monoclinic ordered BiHf2.5Ti8.5O24 (P2) by HSE => formation energy from the elements -3.06 eV per atom